{"compound": "amorphous In-Ga oxide (In:Ga = 1:2)", "system": "Ga atom (neighbours O at 1.88, 1.94, 1.94, 1.97 and 1.98 Å; nearest metal In at 3.01 Å; 3.2 Å from the defect) at interstitial H (charge +1; as a hydroxyl; nearest metals Ga at 2.3 Å, In at 2.5 Å, Ga at 2.7 Å, Ga at 2.8 Å and In at 3.1 Å)", "method": "LAK ΔSCF on r²SCAN geometries", "remark": "not checked against measurements; a learned potential made the glass; without the cell's charged background, about 0.2 eV higher per unit of positive charge", "Ga 2p XPS binding energy shift vs. the mean over Ga atoms in the defect-free film [eV]": -0.14}
{"compound": "ion-pair process e⁻ + GaCl(NH3) → [GaCl]⁻ + [NH3]⁺ + e⁻ (gas phase)", "method": "PBE0-D3(BJ)//ωB97X-D3(BJ)", "remark": "not checked against measurements", "0 K thermochemical limit for the reaction [eV]": 10.16}
{"compound": "α-cristobalite SiO2(101) with 4.9 F per nm²", "system": "surface O atom (bonded to 2 Si; 1.4 Å below the surface's top heavy atom; one of 4 alike)", "method": "PBEsol ΔSCF on r²SCAN+rVV10 geometries", "remark": "its lab check passed, but had no case like this", "O 1s CEBE (vs. vacuum, calibrated to one measured line) [eV]": 539.21, "binding energy offset of the oxygen 1s photoemission peak from the substrate's own peak [eV]": 0.28}
{"compound": "bare molybdenum(110)", "system": "reaction BuSH → SBu* + H* (by S-H scission; BuSH = butanethiol), 1.12 nm² slab cell, gas phase at 10 Pa", "method": "transition-state theory on optB88-vdW//r²SCAN+rVV10", "remark": "r2SCAN+rVV10 missed its lab check on sticking probabilities", "Arrhenius E_a of the reaction from the adsorbed state at 250 °C [eV]": 0.15, "log10 k_fwd (k_fwd in s⁻¹, adsorbed reactant) at 250 °C": 10.9, "log10(k_−1/s⁻¹) for the reverse step at 250 °C": -4.7, "log10 of the probability of reaction per gas-surface collision at 250 °C": 0.0}
{"compound": "polar orthorhombic (Pca21) HfO2 with Sr on 3.12% of the cation sites and compensating vacancies on 1.56% of the O sites", "system": "biaxially strained (-1%) (111) film, one Hf31SrO63 special quasi-random supercell, monodomain state, direction 1 the long axis and direction 3 the polar axis, with P measured from fluorite", "method": "DFT (LDA)", "remark": "not checked against measurements", "second-order elastic constant C11 [GPa]": 429, "second-order elastic constant C22 [GPa]": 396, "second-order elastic constant C33 [GPa]": 382, "second-order elastic constant C23 [GPa]": 135, "second-order elastic constant C13 [GPa]": 141, "second-order elastic constant C12 [GPa]": 176}
{"compound": "the gas-phase dissociative ionization e⁻ + (COF)2 → FCO⁺ + FCO + 2 e⁻", "system": "parent molecule: oxalyl fluoride", "method": "ωB97M-V//ωB97X-D3(BJ)", "0 K thermochemical limit for the reaction [eV]": 13.01}
{"compound": "a-InGaZnO (In:Ga:Zn = 1:2:1)", "system": "Ga atom (neighbours O at 1.81, 1.84, 1.85 and 1.87 Å; nearest metal Zn at 3.07 Å; 2.66 Å from the defect) at interstitial H (charge 0; as H on metal; nearest metals Ga at 1.7 Å, Ga at 2.7 Å, In at 2.9 Å, Ga at 3.0 Å and Ga at 3.1 Å)", "method": "HSE06 on r²SCAN geometries", "remark": "a learned potential made the glass; this method's Ga and In couplings were 30 to 70% too small in two measured radicals; the isotropic part lacks core polarization; this form is never the stable one in HSE06", "⁶⁹Ga Fermi-contact hyperfine constant [MHz]": -34.7, "⁶⁹Ga hyperfine tensor principal component with the smallest absolute value [MHz]": -33.0, "⁶⁹Ga hyperfine principal value (intermediate in magnitude) [MHz]": -35.0, "principal ⁶⁹Ga hyperfine coupling constant of largest magnitude [MHz]": -36.0}
{"compound": "gas-phase reaction Zr(NEt2)(OMe)3 → Zr(NEt2)(OMe)2 + OMe", "method": "PBE0-D3(BJ)", "reactant Zr-O distance to the leaving group [Å]": 1.934, "cumulative Wiberg-Mayer bond order of the leaving ligand to the remaining fragment": 0.93, "relaxed force constant of the breaking bond [N/m]": 356, "net Bader charge on the leaving group in the reactant [e]": -0.67, "non-ZPE-corrected dissociation energy to fragments in their unrelaxed geometries [kJ mol⁻¹]": 492}
{"compound": "5-atom Mo cluster on TiN(111) capped by 1 ML NH occupying the N sites of the following layer", "system": "unreacted with the surface", "method": "DFT-PBEsol", "remark": "the same calculation in r2SCAN+rVV10 missed its lab check; rests on an intact structure that is metastable against reacting with the surface; an idealized termination", "energy of the heaped or upright form less the flat-lying form [eV]": -3.95}
{"compound": "[MnF2(H2O)4]+ in water", "system": "octahedral coordination, spin multiplicity 5", "method": "B3LYP-D4/C-PCM with no outer waters", "Mn–F bond length [Å]": 1.792, "length of the shortest Mn–OH₂ bond [Å]": 2.126, "largest Mn–O_w bond distance [Å]": 2.133}
{"compound": "alpha-alumina", "system": "Cr-on-Al substitution, charge q = 0, 2S = 3, n_def = 1×10²⁰ cm⁻³", "method": "PBEsol (partly with r²SCAN force constants) + T-matrix and Boltzmann transport", "remark": "the same calculation in r2SCAN missed its lab check; leaves out scattering by the defect's spin or reorientation", "phonon thermal conductivity normal to the c-axis at 300 K [W/m-K]": 34.2, "κ_ph(300 K) along c [W/m-K]": 34.7}
{"compound": "cubic SrTiO3", "space_group": "Pm-3m", "system": "C on Sr's site", "method": "DFT-r2SCAN", "nearest-neighbour distance d_NN of C (neighbour: O), charge +2 [Å]": 1.28, "carbon displacement from the lattice site in the +2 charge state [Å]": 1.68, "nearest-neighbour distance d_NN of C (neighbour: O), charge 0 [Å]": 1.36, "carbon displacement from the lattice site in the 0 charge state [Å]": 1.11}